Calculations on Ti3Sb in Cmcm with WC yield a density of states within about 0.4 eV of the Fermi level of 1.114 states/eV per atom.
With DFT (r2SCAN), we obtain for V2Ru3Ir3 in R-3m, rhombohedral (1 + 1 superlattice) a density of states within about 0.4 eV of the Fermi level of 0.801 states/eV per atom.
With DFT (r2SCAN), we obtain for ScNbN2 in R3m (remark: doubtful: the gap is so narrow that the bands may be inverted) a mean electron effective mass of 0.70 m_e.
With LAK, we obtain for ordered Fe2CoSi0.5Ge0.5 in P-4m2, tetragonal (1 + 1 superlattice) a reflectance at 589 nm of 58.61 %, a refractive index at 589 nm of 3.513, an extinction coefficient at 589 nm of 3.686, a refractive index at 193 nm of 2.042 and an extinction coefficient at 193 nm of 1.657.
With hybrid DFT (HSE06), we obtain for Cs2AuCuTeSe in C2/m, monoclinic (2 + 2 superlattice) a mean electron effective mass of 0.40 m_e.
Calculations on ordered Zr0.5Ti0.5Mn2 in F-43m, cubic with PBEsol+DMFT yield a calculated band gap of 0.00 eV.
Calculations on MnFeIr4Co2 in Pmmm, orthorhombic (1 + 1 superlattice) with PBEsol+SOC yield a density of states within about 0.4 eV of the Fermi level of 1.218 states/eV per atom, a largest spin moment on one atom of 2.284 μB and a largest orbital moment on one atom, in size of 0.123 μB.
With PET-MAD-S 1.6 (machine-learned potential), we obtain for BaBiN3 in Pm-3m, cubic a volume of 16.6 Å³/atom.
With DFT-PBEsol, we obtain for MgSnSe2 in P4/nmm, tetragonal (4 + 4 superlattice) a volume of 23.6 Å³/atom.
Calculations on TaMoC2 in P-6m2 (3 + 3 superlattice) with DFT (r2SCAN) yield a density of states within about 0.4 eV of the Fermi level of 0.479 states/eV per atom.
Calculations on CsCl-type RuSi with DFT (LDA) yield a volume of 12.1 Å³/atom.
With DFT-PBEsol, we obtain for AuIn4Sb in R-3m, rhombohedral a density of states within about 0.4 eV of the Fermi level of 0.418 states/eV per atom.
With SOGGA11, we obtain for ordered Pd2AgZn0.5Hg0.5 in Pmmm, orthorhombic (3 + 3 superlattice) a volume of 16.6 Å³/atom.
With hybrid DFT (HSE06), we obtain for Rb2SrCaAsP in Pmm2 (1 + 1 superlattice) a calculated band gap of 1.81 eV.
Calculations on ordered Al0.5Ga0.5Te in P4/mmm, tetragonal (1 + 1 superlattice) with r2SCAN+D3(BJ) yield a formation energy of -0.25 eV/atom.
Calculations on NbTe2 in P-6m2, hexagonal with OFR2 yield a density of states within about 0.4 eV of the Fermi level of 0.778 states/eV per atom.